Simulation summary

Task: estimate the WC result for a neutral vacant carbon site (next to 1 Si and 3 W) in WSiC2 (P3m1, trigonal) (36-atom simulation cell).
Answer: DOS within ~0.4 eV of E_F 0.289 states/eV per atom

Task: estimate the DFT-PBE result for sulfur-site iodine (site 1 of 4) in ReMo3S8 (Pmm2, orthorhombic) (substituted fraction x = 1/16) (remark: doubtful).
Answer: DOS within ~0.4 eV of E_F 0.194 states/eV per atom

Q: What does DFT-PBEsol give for a neutral vacant tantalum site in TaTiSi2 (P-6m2, hexagonal) (36-atom simulation cell)?
A: The DOS within ~0.4 eV of E_F is 0.540 states/eV per atom.

Q: What does DFT-PBEsol give for Sn substituting for Ti (site 1 of 2) in Zr2Ti3N5 (R-3m) (1 in 12)?
A: The DOS within ~0.4 eV of E_F is 0.399 states/eV per atom.